DFT results

With r²SCAN, we obtain for a (012) slab of NiCu3 intermetallic (space group Pmmm, No. 47) (NiCu3 termination above NiCu3) a γ_surf of 1.8 J m⁻².

Calculations on a (100) slab of CaYAuTe3 (calcium yttrium gold telluride) (space group P2_1/m, No. 11) (Te termination above Au) with r2SCAN+rVV10 yield a γ_surf of 0.6 J m⁻².

Calculations on the (10-14) surface of Zr2InN (space group R-3m) (ending in Zr over InN) with r²SCAN yield a γ_surf of 1.3 J m⁻².

Calculations on the (001) surface of alpha-ZnP2 (space group P43212) (ending in Zn over P) with r²SCAN yield a γ_surf of 0.6 J m⁻².

Calculations on a (100) slab of pyrite-type zinc dioxide (O termination above Zn) with r²SCAN yield a γ_surf of 0.8 J m⁻².

Calculations on a (010) slab of disodium ditungstate (Na2W2O7) (space group Cmc2_1, No. 36) (Na termination above O) with r²SCAN yield a γ_surf of 0.2 J m⁻².

With r²SCAN, we obtain for a (01-12) slab of K2PbCr2O8 (potassium lead chromium oxide) (space group R-3m, No. 166) (O termination above K) a γ_surf of 0.3 J m⁻².

With r²SCAN, we obtain for the (001) surface of VAuAl (space group P4/nmm) (ending in Au over Al) a γ_surf of 1.2 J m⁻².

With r²SCAN, we obtain for a (10-10) slab of zeta′-Ag2Ga (a half layer of Ag2Ga termination above Ag) a γ_surf of 0.9 J m⁻².

With r2SCAN+rVV10, we obtain for a (100) slab of ottemannite ditin trisulfide (Sn (out of SnS) termination above S (out of SnS), S, Sn (out of SnS), S (out of SnS) and SnS) a γ_surf of 0.3 J m⁻².

Calculations on the (0001) surface of Ba3SrNb2O9 (space group P-3m1) (ending in half a plane of Sr over BaO3) with r²SCAN yield a γ_surf of 0.9 J m⁻².

Calculations on the (102) surface of Mg2HgCdS4 (space group I-42m) (ending in Mg2HgCdS4 over Mg2HgCdS4) with r²SCAN yield a γ_surf of 0.5 J m⁻².

Calculations on a (11-20) slab of FeTi3S6 (iron titanium sulfide) (space group P-31c, No. 163) (S (out of 3 S) termination above 2 S (out of 3 S), FeTi3, 3 S, 3 S and FeTi3) with r²SCAN yield a γ_surf of 0.5 J m⁻².

Calculations on the (101) surface of YZrSb (space group I4/mmm) (ending in half a plane of Zr over Y) with r2SCAN+rVV10 yield a γ_surf of 1.7 J m⁻².

With r²SCAN, we obtain for a (100) slab of ScPd2Zn2 intermetallic (space group C2/m, No. 12) (a half layer of Sc termination above Pd) a γ_surf of 1.4 J m⁻².

With r²SCAN, we obtain for the (102) surface of SrAgSF (space group P4/nmm) (ending in AgF over S) a γ_surf of 0.6 J m⁻².